{"formula": "(10-10) sodium bismuthide surface", "sg": "P-3c1", "case": "t_film = 13.5 Å", "xc": "HSE12s+SOC", "work function [eV]": 3.43}
{"formula": "(110) TiW4 surface", "sg": "I4/m", "case": "t_film = 10.0 Å", "xc": "MS-PBEl", "work function [eV]": 3.97}
{"formula": "(0001) gallium phosphide surface", "sg": "R-3m", "case": "t_film = 12.7 Å", "xc": "HSE06", "remark": "doubtful: the k-mesh, or the interpolation on it, may be too coarse", "work function [eV]": 4.43, "expt.": "GaP (F-43m): work function 4.8 eV"}
{"formula": "(110) Ta5WMo4 surface", "sg": "P4/mmm", "case": "t_film = 4.5 Å", "xc": "PBEsol", "work function [eV]": 4.65}
{"formula": "(101) Mo4Rh5Zn surface", "sg": "P4/mmm", "case": "t_film = 10.8 Å", "xc": "HISS", "work function [eV]": 4.15}
{"formula": "(001) TaRh surface", "sg": "P2/m", "case": "t_film = 11.3 Å", "xc": "PBEsol", "work function [eV]": 4.56}
{"formula": "ScAuZnAl", "case": "thin (110)-oriented layer, approximately 9 Å thick, with Hg on the outermost Zn sites", "xc": "PBEsol", "work function [eV]": 4.29}
{"formula": "MgSn5", "sg": "P-62m", "case": "(10-10) surface, 14.8 Å film", "xc": "PBEsol", "work function [eV]": 4.16}
{"formula": "Fe2Co3Ni2", "case": "(100) film, about 8 Å thick (on the ordered crystal's own axes), with Ru for the outermost Fe", "xc": "r2SCAN", "work function [eV]": 4.19}
{"formula": "(100) Pu2Ni2Sn surface", "sg": "P4/mbm", "case": "t_film = 3.5 Å", "xc": "LDA", "remark": "not the ground state", "work function [eV]": 3.16}
{"formula": "CrAs2", "sg": "Cmc21", "case": "(010) surface, 22.7 Å film", "xc": "rSCAN", "work function [eV]": 5.00}
{"formula": "(100) WFePt2 surface", "sg": "I4/mmm", "case": "t_film = 3.8 Å", "xc": "HSE06", "work function [eV]": 5.07}
{"formula": "(100) LaRh2Si2N surface", "sg": "I4/mmm", "case": "t_film = 4.0 Å", "xc": "HSE12s", "work function [eV]": 4.17}
{"formula": "(110) FePtCu2 surface", "sg": "P4mm", "case": "t_film = 5.7 Å", "xc": "r2SCAN", "work function [eV]": 4.92}
{"formula": "(101) YSc4Pd5 surface", "sg": "P4/mmm", "case": "t_film = 9.8 Å", "xc": "PBEsol", "work function [eV]": 3.70}
{"formula": "(100) SrInP surface", "sg": "P4/nmm", "case": "t_film = 6.4 Å", "xc": "PBEsol", "remark": "doubtful", "work function [eV]": 3.72}
{"formula": "(100) LaIrPdGa2 surface", "sg": "P4/nmm", "case": "t_film = 6.4 Å", "xc": "HSE06", "work function [eV]": 3.82}
{"formula": "SrAgIn2Sn", "sg": "I4mm", "case": "(100) surface, 9.2 Å film", "xc": "r2SCAN", "work function [eV]": 3.77}
{"formula": "SnGe3", "sg": "R-3", "case": "(11-20) surface, 5.2 Å film", "xc": "r²SCAN+SOC", "work function [eV]": 4.69}
{"formula": "(110) La3Cu surface", "sg": "P4/mmm", "case": "t_film = 10.3 Å", "xc": "r²SCAN+SOC", "work function [eV]": 2.74}
{"formula": "(11-20) SrMgCu2Ga2 surface", "sg": "P-3m1", "case": "t_film = 6.4 Å", "xc": "optB88-vdW", "work function [eV]": 4.01}
{"formula": "MoVSeTe3", "sg": "C2/m", "case": "atomically thin sheet, thickness 1 layer", "xc": "LDA", "remark": "doubtful", "work function [eV]": 5.36}
{"formula": "(10-10) MgYNi2Si2 surface", "sg": "P-3m1", "case": "t_film = 7.0 Å", "xc": "vdW-DF-cx", "work function [eV]": 4.41}
{"formula": "AgCu4", "sg": "P4/nmm", "case": "(110) surface, 7.6 Å film", "xc": "PBEsol", "work function [eV]": 4.66}